Computed values

amorphous InGaZnO4 of low density (5.24 g/cm³), Ga atom (bonded to 5 O at 1.84 to 2.21 Å), defect-free, quenched sample 1; LAK on r2SCAN geometries (remark: such values missed their lab check; a learned potential made the glass); ⁷¹Ga quadrupole coupling C_Q (eQV_zz/h): -17.3 MHz
O3/α-quartz SiO2(0001), geminal silanol density 9.7 nm⁻², not dissociated, surface concentration 0.70E14 cm-2; r2SCAN+rVV10; deformation energy of the substrate: 0.09 eV; adsorbate contribution to the deformation energy: 0.00 eV; interaction energy of the strained adsorbate and surface in the distortion/interaction analysis: -0.36 eV; nonlocal correlation contribution to the adsorption energy (dispersion): -0.14 eV; ΔZPE of adsorption: 0.03 eV; highest harmonic vibrational frequency of the adsorbate: 1234 cm^-1